{"compound": "Si-terminated TiSi(210) (lattice constants b < c < a) with adsorbed SiH₃I", "method": "detailed balance with unit sticking on rev-vdW-DF2", "remark": "this method missed its lab check on binding energies", "log₁₀ of the desorption rate coefficient in s⁻¹ at 200 °C": -1.8, "log₁₀ of the desorption rate coefficient in s⁻¹ at 300 °C": 1.4, "log₁₀ of the desorption rate coefficient in s⁻¹ at 400 °C": 3.7}
{"compound": "the gas-phase reaction InMe2(SiH3) → InMe2 + SiH3", "method": "CCSD(T)//PBE0-D3(BJ)", "remark": "not checked against measurements", "bond dissociation enthalpy at 298 K [kJ/mol]": 259.4}
{"compound": "rutile (TiO₂)", "system": "argon interstitial defect (Arᵢ)", "method": "r2SCAN", "Bader charge of the Ar atom in charge state 0 [e]": -0.02}
{"compound": "polar orthorhombic (Pca21) HfO2 with Al on 6.25% of the cation sites and compensating vacancies on 1.56% of the O sites", "system": "(001) film at +1% biaxial strain, one quasi-random Hf30Al2O63 cell, uniform polarization reversal with oxygen crossing the cation planes, through Pbcm", "method": "PBEsol", "remark": "the same calculation in r2SCAN+rVV10 missed its lab check; real films switch at far lower fields", "intrinsic switching field from the maximum slope of the energy path, forward [MV/cm]": 19.6, "intrinsic E_c from the steepest slope of the path (backward) [MV/cm]": 16.5}